Calculated properties

intermetallic Y6Cu2Zn3Ag (I4mm, #107)
functional: GGA-PBEsol
remark: doubtful: the k-mesh, or the interpolation on it, may be too coarse
mixing energy relative to Y3CuZn2 and Y3CuAg2 in the P4/mmm structure: 1.645 meV/atom

intermetallic Y6Cu2ZnAg3 (I4mm, #107)
functional: r²SCAN
remark: doubtful: the k-mesh, or the interpolation on it, may be too coarse
mixing energy relative to Y3CuZn2 and Y3CuAg2 in the P4/mmm structure: 3.485 meV/atom